crystal; space group; case; method; remark; result
In3Al3P3Sb2As; P31m; -; B3LYP; -; computed band gap 0.84 eV
LaB5C; P4mm; P substituting for C, 1 in 4; DFT-LDA; -; density of states within about 0.4 eV of the Fermi level 0.251 states/eV per atom
BiPd; No. 194; neutral native Pd interstitial, 32-atom cell, Pd-rich growth conditions; r²SCAN; doubtful; defect formation energy 0.34 eV
Hf4C3N; Pm-3m; neutral Hf vacancy (next to 4 C and 2 N), 32-atom cell, from the pure elements; GGA-PBE; doubtful: it includes the strain energy of another functional's geometry; defect formation energy 6.79 eV
InB5N6; No. 157; -; GGA-PBEsol; -; "density 4.949 g/cm³; mean distance to the nearest neighbour 1.614 Å; lattice constant a 4.715 Å; lattice constant c 4.407 Å; mean distance from In to its 4 nearest neighbours 2.048 Å; mean distance from B to its 4 nearest neighbours 1.608 Å"
GeSiN2O; P21; S substituting for N (next to 2 Ge and 1 Si), 8.33% S; GGA-PBE; -; "net spin moment of the cell 1 μB; largest spin moment on one atom 0.617 μB"
scandium monotelluride; No. 194; Y-on-Sc substitution, with 6.25% yttrium; r²SCAN; -; "lattice constant a 4.148 Å; lattice constant c 13.83 Å; mean distance from the doped site to its 6 nearest neighbours 3.026 Å; change in volume per atom 1.016 %"
BiSb; -; (11-20) film, about 9 Å thick; GGA-PBE; -; computed smallest direct gap 0.361 eV
rock-salt hafnium(IV) carbide; No. 225; -; WC; -; density of states within about 0.2 eV of the Fermi level 0.142 states/eV per atom
Ni3PdSi4; No. 6; -; r²SCAN; -; density of states within about 0.4 eV of the Fermi level 0.276 states/eV per atom
RuCuAl4; R-3m; -; MS2; doubtful: the average over energy may be far from the value at the Fermi level itself, and can even change the other way; density of states within about 0.4 eV of the Fermi level 0.372 states/eV per atom
PtNiGe2; No. 26; -; GGA-PBEsol; -; volume 14.8 Å³ per atom
Cd2SbPS6; -; neutral missing Cd atom in a sheet, supercell size: 30 atoms, reference: pure elements; SevenNet-l3i5 (machine-learned potential); -; defect formation energy 2.10 eV
Rb2FCl; P4/mbm; -; SevenNet-0 (machine-learned potential); -; energy of formation -2.24 eV per atom
GaAl5P6; Cm; neutral Al vacancy (site 3 of 5), 36-atom cell; GGA-PBEsol; doubtful: the moment doesn't fit the electron count, so bands are partly filled on this k-mesh; "net spin moment of the cell 1.518 μB; largest spin moment on one atom 0.203 μB"
C54 TiSi2; Fddd; (001) surface, 8.6 Å film; GGA-PBE; -; density of states within about 0.2 eV of the Fermi level 0.775 states/eV per atom
Sc2AsPO8; No. 119; neutral missing O atom (next to 1 P), supercell of 36 atoms; r²SCAN; -; "mean outward shift of the defect site's first shell of neighbours -0.154 Å; largest shift of a host atom 0.190 Å"
GeSb2SeTe3; -; freestanding sheet, at an in-plane biaxial strain of +1%; GGA-PBEsol; -; "lattice constant a 4.167 Å; height between the outermost atoms 10.75 Å"
(010)-oriented W3MoSi8 surface; No. 71; thickness t = 3.9 Å; r²SCAN; -; density of states within about 0.2 eV of the Fermi level 0.996 states/eV per atom
In2SeS; No. 186; freestanding sheet, 1 ML; DFT-LDA; doubtful: it includes the strain energy of another functional's geometry; energy of formation -0.51 eV per atom
(111)-oriented L12 Pt3Zn surface; No. 221; thickness t = 11.2 Å; GGA-PBE; doubtful: it includes the strain energy of another functional's geometry; surface energy 1.30 J/m²
(11-20)-oriented 1H-CaAlSi surface; -; thickness t = 8.4 Å; r²SCAN; -; density of states within about 0.2 eV of the Fermi level 0.475 states/eV per atom
cubic perovskite potassium trifluoromagnesate; -; -; HSE06@PBE; -; computed band gap 9.54 eV
(11-20)-oriented ScAuGe surface; No. 186; thickness t = 4.4 Å; GGA-PBEsol; -; work function 4.38 eV
elemental silicon; No. 166; Sb substitutional, -2.4% biaxial strain in the (111) plane, 1/32 doping; GGA-PBEsol; -; substitution energy 1.04 eV
(010)-oriented Pb6SSe2Te3 surface; No. 12; thickness t = 6.6 Å; GGA-PBE; -; work function 4.37 eV
MgCdInGa3O8; R3m; -; GGA-PBEsol; -; volume 11.6 Å³ per atom
half-Heusler TiPtGe; -; neutral missing Ti atom, supercell of 24 atoms; GGA-PBE; -; "mean outward shift of the defect site's first shell of neighbours 0.004 Å; largest shift of a host atom 0.043 Å"
HfZrSiGe; No. 31; -; SevenNet-l3i5 (machine-learned potential); -; volume 18.1 Å³ per atom
(11-20)-oriented ZrWC surface; No. 156; thickness t = 4.7 Å; GGA-PBE; -; surface energy 2.54 J/m²
In4AlAs2P2Sb; No. 5; -; PBEsol+D3; -; "hole mass (harmonic mean over directions) 0.094 m_e; energy of mixing from In4AlP4Sb and In4AlAs4Sb in the I-4 structure 0.741 meV/atom"
HfSc3N4; No. 221; -; r²SCAN; -; volume 11.4 Å³ per atom